DFT results

CHCC on Mo(110)
functional: r²SCAN+rVV10//rev-vdW-DF2
remark: the same calculation in rev-vdW-DF2 missed its lab check
formation energy w.r.t. CH4(g) + H2(g): 2.91 eV

RhO(acac) surface species on the (211) facet of Rh, acac: acetylacetonate
functional: r²SCAN+rVV10//rev-vdW-DF2
remark: the same calculation in rev-vdW-DF2 missed its lab check; the slab's lower magnetic state isn't used
formation energy w.r.t. Rh(s) + CH4(g) + H2O(g) + H2(g): 4.39 eV

CCCH2CH2CHCHCH2CH2 ring adsorbed on Ru(0001)
functional: optB88-vdW//rev-vdW-DF2
remark: the same calculation in rev-vdW-DF2 missed its lab check
formation energy w.r.t. CH4(g) + H2(g): 6.27 eV

peroxide defect formed by hole self-trapping (charge state +2) in low-density a-InGaZnO4 (5.53 g/cm³), on atoms within a few Å of an O site at the top of the valence band, originally bonded to Ga at 1.95 Å, Zn at 1.97 Å, Zn at 2.04 Å, Zn at 2.08 Å, Fermi level at the conduction band minimum, against the perfect film
functional: HSE06 (relaxed in HSE06)
remark: a learned potential made the glass; not checked against measurements, and a related check on crystals missed; one site in one model
formation energy in charge state +2: 3.17 eV

SiSiSi on Ir(111)
functional: RPBE//rev-vdW-DF2
remark: the same calculation in rev-vdW-DF2 missed its lab check; an adsorbate's atoms are at most weakly bonded to each other; some starts fell apart, so it may be short-lived
formation energy w.r.t. SiH4(g) + H2(g): -3.37 eV

MoI on Si-terminated hexagonal MoSi2(10-11)
functional: RPBE//rev-vdW-DF2
remark: the same calculation in rev-vdW-DF2 missed its lab check
formation energy with Mo(s), HI(g) and H2(g) as reference states: -0.98 eV

Sc(CH3NCH2) adsorbed on the Al/Sc-terminated Al3Sc(111) surface
functional: RPBE//rev-vdW-DF2
remark: the same calculation in rev-vdW-DF2 missed its lab check
formation energy w.r.t. Sc(s) + CH4(g) + NH3(g) + H2(g): 2.14 eV

O-site N in amorphous Ga-Zn mixed oxide ([Ga]:[Zn] = 2:1), on a threefold O site with Ga neighbors at 1.84, 1.86 and 1.89 Å in the pristine host, Fermi energy at the conduction band edge, with respect to ½N2 and ½O2
functional: r2SCAN
remark: a learned potential made the glass; not checked against measurements, and a related check on crystals missed; one site in one model
formation energy in charge state +1: 5.93 eV
formation energy in charge state -1: 3.69 eV